Compound; System; Theory; Remark; Result
gas-phase reaction SeHBr → Se + HBr; -; r2SCAN-D4//PBE0-D3(BJ); "not checked against measurements; the products need a change of spin"; ΔH‡_298K for a single step 191.7 kJ mol⁻¹
clean alpha-Al2O3 (0001); ordered monolayer of the phosphonic acid C12H24F3O3P (R-PO(OH)2 → RPO3H* + H*, R = 12,12,12-trifluorododecyl, H* on a surface anion); rev-vdW-DF2; "not checked against measurements; a small difference, which magnifies errors; at one density or more, includes a rearrangement of the surface; at one density or more, protons moved, so the layer isn't quite the equation's product"; ΔE per added molecule (3.41 → 3.83 molecules/nm², ΔE < 0 favorable) -2.9 eV
clean TiN(100); "reaction [C6H6N]* + Mo(PhEt)2 → [C6H6N]Mo(PhEt)* + PhEt (Mo(PhEt)2 = bis(ethylbenzene)molybdenum) at a full inhibitor layer of aniline (bound by aniline → C6H6N* + ½ H2; 4.5 per nm²), less one molecule per cell,, 1.78 nm² surface unit cell, gas-phase pressure of 10 Pa"; transition-state theory on rev-vdW-DF2//r2SCAN+rVV10; "not checked against measurements; a structure isn't fully relaxed; no saddle was found; the products lie above the transition state; with estimated vibrations"; log10 of the reactive uptake coefficient at 250 °C -15.0
hydroxylated monoclinic ZrO2(-111), with 4.5 bridging OH per nm²; reaction O-H* + HfCp2Cl2 → O-Hf(C5H5)Cl2* + CpH (HfCp2Cl2 = dichlorobis(cyclopentadienyl)hafnium), 1.33 nm² cell, gas at 10 Pa; transition-state theory on optB88-vdW//r2SCAN+rVV10; "r2SCAN+rVV10 missed its lab check on sticking probabilities; a higher saddle may lie on the way; a lower path may exist; includes a rearrangement of the surface; other bonds change too; with estimated vibrations"; "Arrhenius activation energy Ea with the adsorbed state as initial state, T = 250 °C 1.10 eV; common logarithm of the forward reaction rate coefficient (per second, from the adsorbed state) at 250 °C 1.7"
OH-terminated wz-CoO(0001), 5.7 bridge-bonded OH per nm², a model for cobalt's native oxide; "reaction O-H* + Ru(EtCp)2 → O-Ru(EtCp)* + EtCpH (Ru(EtCp)2 = bis(ethylcyclopentadienyl)ruthenium) at a full inhibitor layer of aniline (bound by aniline + OH* → C6H6N* + H2O; 3.6 per nm²), in-plane cell area 1.40 nm²"; optB88-vdW//r2SCAN+rVV10; "not checked against measurements; a higher saddle may lie on the way; an unconfirmed saddle; other bonds change too; this method nearly closes the oxide's gap"; "transition-state energy referenced to the reactants at infinite separation 2.06 eV; surface reaction barrier starting from the adsorbed state 3.03 eV; transition-state energy difference between the inhibited and uninhibited surfaces (inhibited − uninhibited, each at its best site) 1.43 eV"
reaction 1/3 [CuCl]3(g) + 1/3 NH3(g) → Cu(s) + 1/6 N2(g) + HCl(g); -; ωB97M-V with measured sublimation enthalpies; this method missed its lab check; heat of reaction at 298 K (ΔH) 0.14 eV
initially bare Si0.5Ge0.5(100), with buckled dimers (p(2×2)), after adsorbing 3.3 HF per nm²; 1.23 nm² cell; r2SCAN+rVV10; "one random arrangement of the alloy; this method missed its lab check on level shifts"; E_vac(modified) − E_vac(unmodified), each relative to the potential deep in the slab 0.38 eV
gas-phase reaction BiF → Bi + F; -; a collision-limit estimate on CCSD(T)//PBE0-D3(BJ); "not checked against measurements; spin-orbit coupling is treated only roughly"; "log10 k∞ (s⁻¹), upper bound, 200 °C -25.0; log10 k∞ (s⁻¹), upper bound, 300 °C -17.9; log10 k∞ (s⁻¹), upper bound, 400 °C -13.0"